Calculated properties

Pb₃HfNb₂O₉ (Cmmm, no. 65), (100) plane strained biaxially by +2%, remaining dimensions unchanged | DFT-LDA | mean nearest-neighbour distance: 2.192 Å | shortest O–neighbor distance in the first coordination shell: 2.002 Å | longest center-to-vertex distance in the O coordination polyhedron: 2.071 Å
YSc4GaN6 (Cm), on the lattice of YSc4InN6 | r2SCAN meta-GGA | mean nearest-neighbour distance: 2.189 Å | ⟨d⟩ from the Ga site to its 6 NNs: 2.320 Å
Ti3AlB (Pm-3m), on the lattice of Ti3AlC | DFT (PBE) | mean nearest-neighbour distance: 2.263 Å | ⟨d⟩ from the B site to its 6 NNs: 2.090 Å
ScGa₂AlN₄ (Pm, no. 6), +2% axial strain along [010] at fixed cross-section | DFT (PBE) | mean nearest-neighbour distance: 1.959 Å | shortest Al–neighbor distance in the first coordination shell: 1.896 Å | longest center-to-vertex distance in the Al coordination polyhedron: 1.972 Å
MgIn2O4 (Fd-3m), on the lattice of CdIn2O4 | DFT (PBEsol) | mean nearest-neighbour distance: 2.150 Å | ⟨d⟩ from the Mg site to its 4 NNs: 2.116 Å
InGaS3 (R-3), +1.5% uniaxial strain along [0001], other dimensions held | DFT (PBE) | mean nearest-neighbour distance: 2.482 Å | shortest S–neighbor distance in the first coordination shell: 2.457 Å | longest center-to-vertex distance in the S coordination polyhedron: 2.776 Å
Mo₄STe₇ (Pm, no. 6), +3.6% shear, axes [100] and [001] | rev-vdW-DF2 | mean nearest-neighbour distance: 2.649 Å | shortest Te–neighbor distance in the first coordination shell: 2.715 Å | longest center-to-vertex distance in the Te coordination polyhedron: 2.760 Å
CdAl₂S₄ (Fd3̄m, no. 227), constrained to the ZnAl₂S₄ lattice | DFT (PBEsol) | mean nearest-neighbour distance: 2.370 Å | ⟨d⟩ from the Cd site to its 4 NNs: 2.394 Å
Au2WS4 (P-42m), +3% uniaxial strain along [110], other dimensions held | PBE+D3(BJ) | mean nearest-neighbour distance: 2.331 Å | shortest W–neighbor distance in the first coordination shell: 2.269 Å | longest center-to-vertex distance in the W coordination polyhedron: 2.270 Å
Si₂CGe (Cm, no. 8), +3% axial strain along [100] at fixed cross-section | DFT (PBE) | mean nearest-neighbour distance: 2.092 Å | shortest Si–neighbor distance in the first coordination shell: 1.907 Å | longest center-to-vertex distance in the Si coordination polyhedron: 2.498 Å
GeSe (Pnma, no. 62), constrained to the SnSe lattice | rVV10 | mean nearest-neighbour distance: 2.597 Å | ⟨d⟩ from the Ge site to its 3 NNs: 2.683 Å
FeI₂, sheet, ε_biax = -1.2% in plane | DFT (PBE) | mean nearest-neighbour distance: 2.818 Å | thickness excluding van der Waals radii: 3.260 Å | shortest I–neighbor distance in the first coordination shell: 2.818 Å | longest center-to-vertex distance in the I coordination polyhedron: 2.818 Å
TaWMo2Si8 (I-4m2), +3% biaxial strain in the (001) plane, other dimensions held | DFT (PBE) | mean nearest-neighbour distance: 2.639 Å | shortest Mo–neighbor distance in the first coordination shell: 2.654 Å | longest center-to-vertex distance in the Mo coordination polyhedron: 2.705 Å
hexagonal Mg₂Ni, (112̄0) plane strained biaxially by +2.4%, remaining dimensions unchanged | DFT (PBE) | mean nearest-neighbour distance: 2.677 Å | shortest Mg–neighbor distance in the first coordination shell: 2.684 Å | longest center-to-vertex distance in the Mg coordination polyhedron: 3.493 Å
ReSnS2Te2 (Imm2), +1% biaxial strain in the (100) plane, other dimensions held | r2SCAN meta-GGA | mean nearest-neighbour distance: 2.538 Å | shortest Te–neighbor distance in the first coordination shell: 2.763 Å | longest center-to-vertex distance in the Te coordination polyhedron: 3.110 Å
CoPtPAs (Pmm2, no. 25), constrained to the CoNiPAs lattice | r2SCAN meta-GGA | mean nearest-neighbour distance: 2.274 Å | ⟨d⟩ from the Pt site to its 8 NNs: 2.456 Å
cubic K₂SnBr₆, (001) plane strained biaxially by +1.6%, remaining dimensions unchanged | r2SCAN meta-GGA | mean nearest-neighbour distance: 2.881 Å | shortest Br–neighbor distance in the first coordination shell: 2.617 Å | longest center-to-vertex distance in the Br coordination polyhedron: 2.625 Å
2H-SiC (P63mc), +1.5% biaxial strain in the (0001) plane, other dimensions held | DFT (PBE) | mean nearest-neighbour distance: 1.913 Å | shortest C–neighbor distance in the first coordination shell: 1.913 Å | longest center-to-vertex distance in the C coordination polyhedron: 1.915 Å
Sr₂SbTaO₆ (I4/m, no. 87), constrained to the Ca₂SbTaO₆ lattice | DFT (PBE) | mean nearest-neighbour distance: 2.120 Å | ⟨d⟩ from the Sr site to its 4 NNs: 2.554 Å
LaScO3 (P-3m1), on the lattice of LaYO3 | DFT (PBE) | mean nearest-neighbour distance: 2.271 Å | ⟨d⟩ from the Sc site to its 4 NNs: 2.199 Å
Ag₂Bi₂SO₃ (Imm2, no. 44), constrained to the Na₂Bi₂SO₃ lattice | r²SCAN+D3(BJ) | mean nearest-neighbour distance: 2.325 Å | average distance from the Ag site to its first coordination shell: 2.439 Å
PtS₂, sheet | DFT (PBE) | mean nearest-neighbour distance: 2.401 Å | thickness excluding van der Waals radii: 2.459 Å | a-axis lattice constant: 3.571 Å | ⟨d⟩ from the S site to its 3 NNs: 2.401 Å
TlNaCl₂ (R3̄m, no. 166), constrained to the KNaCl₂ lattice | DFT (PBE) | mean nearest-neighbour distance: 2.944 Å | ⟨d⟩ from the Tl site to its 6 NNs: 3.180 Å
TaSe₂, sheet, +3% uniaxial strain along the shortest lattice vector, other dimensions fixed | DFT (PBEsol) | mean nearest-neighbour distance: 2.583 Å | thickness excluding van der Waals radii: 3.304 Å | shortest Se–neighbor distance in the first coordination shell: 2.583 Å | longest center-to-vertex distance in the Se coordination polyhedron: 2.604 Å
ZrTaVSi6 (P2), +1.5% uniaxial strain along [010], other dimensions held | r2SCAN meta-GGA | mean nearest-neighbour distance: 2.566 Å | shortest V–neighbor distance in the first coordination shell: 2.544 Å | longest center-to-vertex distance in the V coordination polyhedron: 2.847 Å
TiSeTe (P3̄m1, no. 164), constrained to the MoSeTe lattice | PBE+D3(BJ) | mean nearest-neighbour distance: 2.592 Å | ⟨d⟩ from the Ti site to its 6 NNs: 2.640 Å
Mg₂SnSiN₄ (I4̄, no. 82), (100) plane strained biaxially by +3%, remaining dimensions unchanged | DFT (PBEsol) | mean nearest-neighbour distance: 1.916 Å | shortest Sn–neighbor distance in the first coordination shell: 2.093 Å | longest center-to-vertex distance in the Sn coordination polyhedron: 2.098 Å
Ti₄S₂Se₃Te₃ (P3m1, no. 156), constrained to the Mo₄S₂Se₃Te₃ lattice | r²SCAN+rVV10 | mean nearest-neighbour distance: 2.561 Å | ⟨d⟩ from the Ti site to its 6 NNs: 2.584 Å
LiTiAg₂ (Fm3̄m, no. 225), constrained to the LiTiPt₂ lattice | DFT (PBEsol) | mean nearest-neighbour distance: 2.632 Å | ⟨d⟩ from the Ag site to its 8 NNs: 2.632 Å
PdPtGe (Amm2, no. 38), +5.4% shear, axes [010] and [001] | DFT (PBEsol) | mean nearest-neighbour distance: 2.493 Å | shortest Pd–neighbor distance in the first coordination shell: 2.417 Å | longest center-to-vertex distance in the Pd coordination polyhedron: 2.932 Å
Pt2Bi (P4/nmm), +1% biaxial strain in the (100) plane, other dimensions held | DFT (PBE) | mean nearest-neighbour distance: 2.843 Å | shortest Pt–neighbor distance in the first coordination shell: 2.801 Å | longest center-to-vertex distance in the Pt coordination polyhedron: 2.995 Å
WTaS4 (Pm), on the lattice of WReS4 | PBE+D3(BJ) | mean nearest-neighbour distance: 2.430 Å | ⟨d⟩ from the Ta site to its 8 NNs: 2.633 Å